Crystal; Symmetry; System; Theory; Remark; Result
AgCo2Al3; P2/m; -; LAK; -; near-Fermi-level density of states (DOS, window half-width ≈ 0.2 eV) 0.494 states/eV per atom
SnTaTe4; -; sheet; LDA (VWN); -; near-Fermi-level density of states (DOS, window half-width ≈ 0.2 eV) 0.338 states/eV per atom
Cl4MoZr; P2/m; lattice parameters set to VMoCl4 values; rev-vdW-DF2; -; near-Fermi-level density of states (DOS, window half-width ≈ 0.2 eV) 0.314 states/eV per atom
Fe; Fm-3m; -; PBE; doubtful; "near-Fermi-level density of states (DOS, window half-width ≈ 0.2 eV) 1.698 states/eV per atom; average electron speed at the Fermi level 3.600 10⁵ m/s"
GeNi2Pt2Si3; Pm; ε_biax = +1.6% in the (001) plane, all other strains zero; revPBE; -; near-Fermi-level density of states (DOS, window half-width ≈ 0.2 eV) 0.340 states/eV per atom
CTeW; Cmc2_1; -; PBE; -; near-Fermi-level density of states (DOS, window half-width ≈ 0.2 eV) 0.488 states/eV per atom
L21 Co2GeZn; -; -; PBEsol; -; "near-Fermi-level density of states (DOS, window half-width ≈ 0.2 eV) 0.660 states/eV per atom; average electron speed at the Fermi level 2.606 10⁵ m/s"
WVO4; I-4m2; -; PBE; -; "near-Fermi-level density of states (DOS, window half-width ≈ 0.2 eV) 0.514 states/eV per atom; spin polarization near the Fermi level 77.40 %; largest local spin magnetic moment μ_spin 2.020 μB"
Cd3In2; P-3m1; -; LDA; -; near-Fermi-level density of states (DOS, window half-width ≈ 0.2 eV) 0.406 states/eV per atom
MoReSe4; P-6m2; -; PBE; -; near-Fermi-level density of states (DOS, window half-width ≈ 0.2 eV) 0.543 states/eV per atom
MoNb; Pm-3m; -; PBE; -; "near-Fermi-level density of states (DOS, window half-width ≈ 0.2 eV) 0.593 states/eV per atom; average electron speed at the Fermi level 8.316 10⁵ m/s; GH 79.92 GPa; E_VRH 213.7 GPa; Voigt-Reuss-Hill Poisson ratio ν_VRH 0.337; longitudinal sound velocity vl (polycrystalline) 5.909 km s⁻¹"
CeGa2; P6/mmm; -; rSCAN; doubtful; "near-Fermi-level density of states (DOS, window half-width ≈ 0.2 eV) 1.994 states/eV per atom; spin polarization near the Fermi level 71.79 %"